With RPBE//rev-vdW-DF2, we obtain for the ligand-dissociation step Ru(CH$_{3}$C(CH$_{2}$)C(CH$_{2}$)CH$_{2}$)* ⟶ Ru* + CH$_{3}$C(CH$_{2}$)C(CH$_{2}$)CH$_{2}$* at the Ru(10$\bar{1}$5) surface (remark: this method puts whole depositions too far uphill) a surface reaction energy ΔE, each adsorbate in its own cell of 0.23 eV.

With rev-vdW-DF2, we obtain for CH$_{3}$CH$_{2}$CH$_{2}$(a) → CH$_{3}$CH$_{2}$CH(a) + H(a) on the Mo(321) facet (remark: not checked against measurements) a surface reaction energy ΔE, each adsorbate in its own cell of -0.11 eV.